{"formula": "In3Ga2P3As2", "sg": "R3m", "xc": "DFT-HSE06", "calculated energy band gap [eV]": 0.7}
{"formula": "SrMg2N2", "sg": "P-3m1", "case": "under biaxial strain of +1% in the (0001) plane", "xc": "DFT-r2SCAN", "remark": "without LO-TO splitting", "highest optical phonon frequency at Γ [cm^-1]": 506}